r²SCAN gives a neutral Ca vacancy in Na3Ca3InP4 (space group P63mc) (44-atom cell) an average outward relaxation of the first-neighbor shell around the defect of 0.143 Å and a largest displacement of a host atom of 0.321 Å. r²SCAN gives a neutral As vacancy (site 5 of 7) in In8PAs7 (space group Pm) (32-atom cell) an average outward relaxation of the first-neighbor shell around the defect of -0.176 Å and a largest displacement of a host atom of 0.609 Å. r²SCAN gives V_Ge⁰ (next to 3 Ge and 1 Si) in ordered Ge₀.₇₅Si₀.₂₅ (space group Pmmn) (32 atoms per supercell) an average outward relaxation of the first-neighbor shell around the defect of -0.258 Å and a largest displacement of a host atom of 0.379 Å. r²SCAN predicts that V_Sn⁰ (site 1 of 3) in Sn₃Pb₅SeTe₇ (space group Cm) (48 atoms per supercell) has an average outward relaxation of the first-neighbor shell around the defect of 0.031 Å and a largest displacement of a host atom of 0.206 Å. PBEsol gives V_Ag⁰ in AgYS₂ (space group Pnma) (32 atoms per supercell) an average outward relaxation of the first-neighbor shell around the defect of -0.076 Å and a largest displacement of a host atom of 0.195 Å. r²SCAN predicts that a neutral Ti vacancy in TiTaNbIr (space group F-43m) (32-atom cell) has an average outward relaxation of the first-neighbor shell around the defect of -0.069 Å and a largest displacement of a host atom of 0.203 Å. r²SCAN predicts that Mn_Fe⁰ in FeMn₃Hf₂ (space group R3̄m) (24 atoms per supercell) (remark: doubtful) has an average outward relaxation of the first-neighbor shell around the defect of -0.001 Å and a largest displacement of a host atom of 0.040 Å. r²SCAN predicts that a neutral Sc vacancy (14-fold site) in Sc4PdGa3 (space group P4/mmm) (32-atom cell) has an average outward relaxation of the first-neighbor shell around the defect of -0.065 Å and a largest displacement of a host atom of 0.623 Å. r²SCAN predicts that V_Al⁰ (next to 3 N) in Al₅N₄As (space group Cm) (30 atoms per supercell) has an average outward relaxation of the first-neighbor shell around the defect of 0.251 Å and a largest displacement of a host atom of 0.549 Å. r²SCAN gives V_Ti⁰ in TaTiSr₂O₆ (space group Fm3̄m) (40 atoms per supercell) an average outward relaxation of the first-neighbor shell around the defect of 0.092 Å and a largest displacement of a host atom of 0.255 Å. r²SCAN predicts that Ti_Mo⁰ in MoTi₃Si₄ (space group Cmc2₁) (32 atoms per supercell) has an average outward relaxation of the first-neighbor shell around the defect of 0.007 Å and a largest displacement of a host atom of 0.024 Å. r²SCAN gives Fe_Co⁰ in Co₄FeCuSe₈ (space group I4̄m2) (28 atoms per supercell) (remark: not the ground state; doubtful: the cell may not be fully relaxed) an average outward relaxation of the first-neighbor shell around the defect of 0.035 Å and a largest displacement of a host atom of 0.044 Å. r²SCAN gives a neutral Sc-on-Ti antisite in Sr4ScTi3O12 (space group Im-3m) (40-atom cell) an average outward relaxation of the first-neighbor shell around the defect of 0.076 Å and a largest displacement of a host atom of 0.078 Å. r²SCAN gives V_Na⁰ (6-fold site) in Na₃Fr₂Br₅ (space group C2/m) (30 atoms per supercell) an average outward relaxation of the first-neighbor shell around the defect of 0.208 Å and a largest displacement of a host atom of 0.270 Å. r²SCAN gives V_In⁰ (site 2 of 3) in Ga₂In₃Sc₃N₈ (space group Cm) (48 atoms per supercell) an average outward relaxation of the first-neighbor shell around the defect of 0.112 Å and a largest displacement of a host atom of 0.321 Å. r²SCAN predicts that V_Cu⁰ in Al₂CuNiCo (space group P3m1) (30 atoms per supercell) has an average outward relaxation of the first-neighbor shell around the defect of 0.001 Å and a largest displacement of a host atom of 0.083 Å. r²SCAN gives a neutral Si vacancy (site 1 of 2) in 6R-CaSi2 (space group R-3m) (24-atom cell) an average outward relaxation of the first-neighbor shell around the defect of -0.352 Å and a largest displacement of a host atom of 0.399 Å. r²SCAN+D3(BJ) predicts that Bi_In⁰ (site 3 of 3) in In₃BiSb₂Te₉ (space group P1) (30 atoms per supercell) has an average outward relaxation of the first-neighbor shell around the defect of 0.101 Å and a largest displacement of a host atom of 0.141 Å. r²SCAN+rVV10 predicts that V_Mo⁰ (site 3 of 3) in Mo₃TaSe₇Te (space group P3m1) (36 atoms per supercell) has an average outward relaxation of the first-neighbor shell around the defect of 0.073 Å and a largest displacement of a host atom of 0.184 Å. r²SCAN gives V_Se⁰ (next to 2 Mg and 4 Pb) in PbMgSe₂ (space group P1̄) (32 atoms per supercell) an average outward relaxation of the first-neighbor shell around the defect of -0.129 Å and a largest displacement of a host atom of 0.428 Å. r²SCAN predicts that a neutral Sn vacancy in Ag3Sn (space group I4/mmm) (32-atom cell) has an average outward relaxation of the first-neighbor shell around the defect of -0.059 Å and a largest displacement of a host atom of 0.124 Å. r²SCAN predicts that V_C⁰ (next to 3 Hf and 3 Ta) in NbTa₄Hf₃C₈ (space group P2/m) (32 atoms per supercell) has an average outward relaxation of the first-neighbor shell around the defect of 0.079 Å and a largest displacement of a host atom of 0.101 Å. r²SCAN predicts that a neutral Au vacancy (next to 6 Au and 8 Sc) in Sc4Au3Ge (space group R-3m) (32-atom cell) has an average outward relaxation of the first-neighbor shell around the defect of -0.044 Å and a largest displacement of a host atom of 0.118 Å. r²SCAN gives a neutral Pt-on-Fe antisite (site 2 of 3) in Fe3Co4Pt2Ni (space group P4mm) (40-atom cell) an average outward relaxation of the first-neighbor shell around the defect of 0.083 Å and a largest displacement of a host atom of 0.246 Å. r²SCAN gives V_La⁰ in LaPSe (space group Pnma) (24 atoms per supercell) an average outward relaxation of the first-neighbor shell around the defect of -0.012 Å and a largest displacement of a host atom of 0.617 Å. r²SCAN predicts that a neutral Sr vacancy (next to 4 H and 5 O) in Sr2AlO3H (space group I4mm) (35-atom cell) has an average outward relaxation of the first-neighbor shell around the defect of 0.122 Å and a largest displacement of a host atom of 0.187 Å. r²SCAN+D3(BJ) predicts that V_S⁰ (next to 3 Ga) in Ga₅In₃Se₆S₂ (space group Pm) (32 atoms per supercell) (remark: doubtful: the cell, or its vacuum, may be too small for this result) has an average outward relaxation of the first-neighbor shell around the defect of 0.373 Å and a largest displacement of a host atom of 0.736 Å. r²SCAN+D3(BJ) gives Sn_S⁰ (site 1 of 2) in Pt₃SnS₄Se₄ (space group P3̄m1) (36 atoms per supercell) an average outward relaxation of the first-neighbor shell around the defect of 0.074 Å and a largest displacement of a host atom of 0.183 Å. r²SCAN predicts that Pd_Ag⁰ (13-fold site) in Ag₇Pd₂ (space group P6̄2m) (27 atoms per supercell) has an average outward relaxation of the first-neighbor shell around the defect of -0.014 Å and a largest displacement of a host atom of 0.022 Å. r²SCAN gives V_Mo⁰ (site 1 of 2) in ordered W₀.₅Mo₂.₅Al (space group P4̄m2) (32 atoms per supercell) an average outward relaxation of the first-neighbor shell around the defect of -0.009 Å and a largest displacement of a host atom of 0.076 Å. PBEsol gives V_Sn⁰ (site 3 of 8) in Sn₈Ge₂S₉Se (space group P1) (40 atoms per supercell) an average outward relaxation of the first-neighbor shell around the defect of 0.077 Å and a largest displacement of a host atom of 0.182 Å. r²SCAN predicts that V_Rh⁰ in PtRhYSi₂ (space group I4̄m2) (25 atoms per supercell) has an average outward relaxation of the first-neighbor shell around the defect of -0.104 Å and a largest displacement of a host atom of 0.104 Å.